Calculated properties

Calculations on Ru4SiGe (Pmc21) (1 + 1 superlattice) with MS-PBEl yield a mean density of states in a window of roughly ±0.4 eV centred on EF of 0.781 states/eV per atom.

Calculations on monoclinic Hf₂CuPd (P2₁/m, No. 11) (4 + 4 superlattice) with r²SCAN yield an avg. distance from Pd to its 14 NNs of 3.011 Å and an avg. distance from Cu to its 14 NNs of 2.938 Å.

Calculations on orthorhombic ZrCrV₄C₂ (Amm2, No. 38) (1 + 1 superlattice) with revTPSS yield a mean density of states in a window of roughly ±0.4 eV centred on EF of 0.733 states/eV per atom.

Calculations on trigonal CMo₂ (P3̄m1, No. 164) with PET-MAD-S 1.6 (machine-learned potential) yield a volume per atom of 12.6 Å³ per atom.

Calculations on triclinic AgFeCl₃I (P1, No. 1) with r²SCAN yield a hole eff. mass (directional harmonic avg.) of 1.223 m_0 and a maximum local spin moment of 3.829 μ_B.

With GGA-PBEsol, we obtain for orthorhombic Mn₁₀FeCo (Cmmm, No. 65) (1 + 1 superlattice) (remark: doubtful) a vt (polycrystal) of 3.881 km s⁻¹ and a Debye temperature from elastic constants of 583.8 K.

Calculations on tetragonal ordered Al₀.₅Ga₀.₅Te (P4/nmm, No. 129) (4 + 4 superlattice) with r²SCAN yield a mass density of 5.777 g/cm^3, a mean distance to the closest neighbouring atom of 2.828 Å, a lattice constant a of 4.146 Å, a c-axis length of 23.54 Å, an avg. distance from Ga to its 6 NNs of 2.965 Å and an avg. distance from Al to its 6 NNs of 2.911 Å.

With HSE, we obtain for orthorhombic ordered ScZr₁.₅Ti₁.₅P₂ (Pmn2₁, No. 31) (2 + 2 superlattice) a volume per atom of 16.9 Å³ per atom.

With GGA-PBEsol, we obtain for tetragonal RbAgC₂ (P4₂/mmc, No. 131) a calculated Eg of 2.48 eV.

With r²SCAN, we obtain for monoclinic Bi₂VSbO₈ (P2/c, No. 13) (2 + 2 superlattice) a calculated Eg of 2.51 eV.

Calculations on cubic antiperovskite Sr₃SiO with r²SCAN yield an E_form of -1.48 eV atom⁻¹.

With PET-OMat-S (machine-learned potential), we obtain for tetragonal Ta₂WTi (P4/mmm, No. 123) a volume per atom of 17.4 Å³ per atom.